We ran r2SCAN on r2SCAN+rVV10 geometries on H⁺ bound to O at the 180° (010) domain wall in orthorhombic Pca2_1 Hf0.5Zr0.5O2 (with the tetragonal pattern reversed and the polar layers in register, which is locally Pbca, cations ordered in planes that alternate along c, charge +1, defect at (0.25, 0.75, 0.25) of the non-polar parent's cell, 3-fold O site, one defect per 53 Å² of wall, wall moving with oxygen crossing the cation plane) (remark: not checked against measurements) and found that its clean-wall barrier for an equal wall area is 0.774 eV.
We ran r2SCAN on HSE06 geometries on the F_O defect in monoclinic ZrO2 (space group P21/c) (charge 0, spin 1/2, on the O site with 3 Zr at a mean 2.09 Å, about C1 symmetry, nucleus: F with 3 Zr at 2.19 to 2.28 Å and 1 O at 2.49 Å, part of the defect, 2.22 Å from the atom with the most spin) (remark: in a test radical the isotropic part was over 25% off the all-electron value) and found that its ¹⁹F isotropic hfc constant is 10.0 MHz and its ¹⁹F axial hyperfine parameter (A∥ − a_iso)/2 is 6.23 MHz.